1. reaction of GeH2I2 with HI to form GeHI3 and H2 in the gas phase: CCSD(T)//ωB97X-D3(BJ) ΔH_rxn at 298 K -64.0 kJ/mol
2. amorphous indium gallium zinc oxide with an atomic ratio of In:Ga:Zn = 2:3:1, In atom (bonded to 5 O at 2.07 to 2.17 Å) (the higher in coupling of 2 such), defect-free, quenched sample 5: HSE06 on r2SCAN geometries (remark: such values missed their lab check, which had only other elements; a learned potential made the glass) C_Q(¹¹⁵In) 156 MHz
3. amorphous indium gallium zinc oxide with an atomic ratio of In:Ga:Zn = 1:2:1, In atom (bonded to 5 O and 1 H; to 5 O without the defect; 1.95 Å from the defect) at an O vacancy holding one H (charge -1; as H on metal; the missing O was bonded to 1 In and 2 Ga; nearest metals Ga at 1.9 Å, In at 2.0 Å, Ga at 2.5 Å, Zn at 2.7 Å and In at 3.1 Å): HSE06 on r2SCAN geometries (remark: such values missed their lab check, which had only other elements; a learned potential made the glass; metals trap two of the electrons, and in HSE06 such forms are almost never as stable as charge +1; includes a lasting rearrangement of the glass) C_Q(¹¹⁵In) -258 MHz
4. freestanding (001)-oriented monoclinic HfO2 (P21/c) thin film with a thickness of 6 cation layers, 2×1 cell, bare, doped with 1 Al for Hf and 1 F for O per 53 Å² cell, dopants in the outermost cation layer: PBEsol on r2SCAN+rVV10 geometries (remark: the same calculation in r2SCAN+rVV10 missed its lab check; includes a lasting rearrangement of the host) segregation energy E_seg relative to the slab centre (negative = favourable) -1.887 eV per Al
5. gaseous SbHF, name: fluorohydridoantimony: binary-encounter-Bethe (BEB) theory on G0W0 levels//ωB97X-D3(BJ) (remark: not checked against measurements) total electron impact ionisation cross-section at 10 eV 0.160 Å², total electron impact ionisation cross-section at 12 eV 0.527 Å², total electron impact ionisation cross-section at 15 eV 1.25 Å², total electron impact ionisation cross-section at 20 eV 2.60 Å², total electron impact ionisation cross-section at 30 eV 4.41 Å², total electron impact ionisation cross-section at 50 eV 5.71 Å²
6. V_O near the SiO2/Si(111) interface, 2.4 Å into the amorphous SiO2 from interface 1, at a site bonded to 2 Si: hybrid DFT (HSE06) (remark: one site in one model; one charge is only metastable; its rebonding leaves an atom further out short of a bond; this method missed its lab check; includes rebonding) configuration coordinate displacement ΔQ for the +2/0 transition 19.4 amu^½ Å
7. ferroelectric lithium metatantalate, interstitial Cl: G₀W₀@r2SCAN + r2SCAN relaxation energies (remark: a lower state may be missing; the guest may have taken a host atom's site; an unsure finite-size correction; the host's gap is unsure; not converged with the cell's size; not checked against measurements) transition level ε(5+/3+) measured from the VBM 1.09 eV
8. atomic H adsorbed on Rh(211) precovered with 2.2 (EtCp) per nm², 1.78 nm² cell: optB88-vdW//rev-vdW-DF2 (remark: the same calculation in rev-vdW-DF2 missed its lab check on clean surfaces; the search may have missed a lower arrangement of the layer) E_form (ref. H2(g)) -0.44 eV